First-principles data

Si(001)-(2×1) surface terminated with hydrogen except at the reaction site, band of the twist of GeH2 bonded to two Si (mixed with the wag of GeH2 bonded to two Si; one mode per cell) at the reacting site before the step Cl* + H* → HCl(g) (with both atoms from the first of two neighbouring top atoms that aren't dimerised (SiH-Cl and GeH-H); each site atom also has an outer H), in-plane cell area of 2.4 nm² by r2SCAN+rVV10 → harmonic normal-mode frequency 574 cm⁻¹, harmonic wavenumber with deuterium substituted for hydrogen 407 cm⁻¹
SiO2 (amorphous, surface OH: 4.1 nm⁻²), band of the antisymmetric Si-O stretch of O bonded to two Si (mixed with the Si-O stretch of OH bonded to Si; the lower in wavenumber of 2 such; one mode per cell) at the reacting site after the step O-H* + O-SiMe2(NMe2)* → (O)2SiMe2* + HNMe2 (earlier: SiMe2(NMe2)2 binds at O-H and loses NMe2 as HNMe2), in-plane cell area of 1.5 nm² by r2SCAN+rVV10 (remark: such values missed their lab check in r2SCAN+rVV10; one small patch, and a learned potential made the glass; the product may have lower forms) → harmonic normal-mode frequency 950 cm⁻¹, harmonic wavenumber with deuterium substituted for hydrogen 954 cm⁻¹